DFT results

## CoZr2Si2 (#71)
PET-OMat-S (machine-learned potential) results
shear modulus (Hill average): 95.25 GPa
Young's modulus (Hill average): 235.5 GPa
Poisson's ratio (Hill average): 0.236
longitudinal speed of sound in a polycrystal: 6.677 km/s
transverse speed of sound in a polycrystal: 3.925 km/s
elastic Debye temperature: 514.2 K

## AlTlIr4Mn2 (#123)
PET-OMat-S (machine-learned potential) results
remark: not the ground state
shear modulus (Hill average): 74.08 GPa
Young's modulus (Hill average): 196.2 GPa
elastic constant C11: 278.6 GPa
elastic constant C12: 114.3 GPa
elastic constant C13: 162.8 GPa
elastic constant C33: 240.8 GPa

## Be2Mg3Se4Te (#160)
PET-OMat-S (machine-learned potential) results
shear modulus (Hill average): 20.38 GPa
Young's modulus (Hill average): 53.65 GPa
elastic constant C11: 74.29 GPa
elastic constant C12: 31.94 GPa
elastic constant C13: 30.29 GPa
elastic constant C33: 109.6 GPa

## IrAsF6 (#148)
SevenNet-0 (machine-learned potential) results
shear modulus (Hill average): 19.96 GPa
Young's modulus (Hill average): 48.86 GPa
elastic constant C11: 47.03 GPa
elastic constant C12: 4.12 GPa
elastic constant C13: 32.28 GPa
elastic constant C33: 79.55 GPa

## Y4AsP2Sb (#74), Imma chemical order, 62% hetero-pairs
MACE-MPA-0 (machine-learned potential) results
shear modulus (Hill average): 51.28 GPa
Young's modulus (Hill average): 125.5 GPa
highest zone-centre vibration of the computed cell: 260.3 cm⁻¹
energy relative to the Cmmm order: 21.16 meV/atom
Poisson's ratio (Hill average): 0.224
longitudinal speed of sound in a polycrystal: 5.339 km/s

## NbTaCo3Ir (R3m)
r2SCAN meta-GGA results
remark: doubtful
shear modulus (Hill average): 103.8 GPa
Young's modulus (Hill average): 270.7 GPa
elastic constant C11: 401.5 GPa
elastic constant C12: 179.9 GPa
elastic constant C13: 162.2 GPa
elastic constant C33: 289.2 GPa

## SnPd5P (#123)
PET-OMAD-S (machine-learned potential) results
shear modulus (Hill average): 52.23 GPa
Young's modulus (Hill average): 142.1 GPa
elastic constant C11: 226.8 GPa
elastic constant C12: 160.9 GPa
elastic constant C13: 129.0 GPa
elastic constant C33: 240.8 GPa

## La6Co2Mn (P-31m)
DFT (PBEsol) results
shear modulus (Hill average): 9.82 GPa
Young's modulus (Hill average): 26.24 GPa
elastic constant C11: 50.30 GPa
elastic constant C12: 18.17 GPa
elastic constant C13: 16.96 GPa
elastic constant C33: 37.73 GPa

## tetramanganese nitride (Mn4N) (#221)
r2SCAN meta-GGA results
remark: doubtful
shear modulus (Hill average): 53.14 GPa
Young's modulus (Hill average): 138.2 GPa
elastic constant C11: 168.2 GPa
elastic constant C12: 89.32 GPa
elastic constant C44: 64.87 GPa
Poisson's ratio (Hill average): 0.301

## Ca3Cd2AsP3 (Cm)
PET-OMAD-S (machine-learned potential) results
shear modulus (Hill average): 31.53 GPa
Young's modulus (Hill average): 79.23 GPa
Poisson's ratio (Hill average): 0.256
longitudinal speed of sound in a polycrystal: 4.723 km/s
transverse speed of sound in a polycrystal: 2.704 km/s
elastic Debye temperature: 319.5 K

## Ga3Co2Ti3 (#189)
PET-OMat-S (machine-learned potential) results
shear modulus (Hill average): 72.29 GPa
Young's modulus (Hill average): 182.9 GPa
elastic constant C11: 225.5 GPa
elastic constant C12: 91.00 GPa
elastic constant C13: 90.89 GPa
elastic constant C33: 179.8 GPa

## Ga2Cu2Se2TeS (#1)
PET-OMAD-S (machine-learned potential) results
shear modulus (Hill average): 27.32 GPa
Young's modulus (Hill average): 72.02 GPa
Poisson's ratio (Hill average): 0.318
longitudinal speed of sound in a polycrystal: 4.296 km/s
transverse speed of sound in a polycrystal: 2.219 km/s
elastic Debye temperature: 264.6 K

## Zn4RhY (#216)
MACE-MPA-0 (machine-learned potential) results
shear modulus (Hill average): 65.54 GPa
Young's modulus (Hill average): 168.4 GPa
elastic constant C11: 204.5 GPa
elastic constant C12: 93.29 GPa
elastic constant C44: 73.17 GPa
Poisson's ratio (Hill average): 0.285

## ZnLi2Si (#216)
PET-OMAD-S (machine-learned potential) results
shear modulus (Hill average): 40.05 GPa
Young's modulus (Hill average): 97.93 GPa
elastic constant C11: 86.70 GPa
elastic constant C12: 44.87 GPa
elastic constant C44: 61.78 GPa
Poisson's ratio (Hill average): 0.223

## Pt7Ta (#12)
EAM (force field) results
shear modulus (Hill average): 42.51 GPa
Young's modulus (Hill average): 120.4 GPa
Poisson's ratio (Hill average): 0.416
longitudinal speed of sound in a polycrystal: 3.776 km/s
transverse speed of sound in a polycrystal: 1.429 km/s
elastic Debye temperature: 193.9 K

## Ir2V3Ti3 (#155)
MACE-MPA-0 (machine-learned potential) results
shear modulus (Hill average): 63.47 GPa
Young's modulus (Hill average): 169.6 GPa
elastic constant C11: 255.3 GPa
elastic constant C12: 127.5 GPa
elastic constant C13: 130.9 GPa
elastic constant C33: 261.5 GPa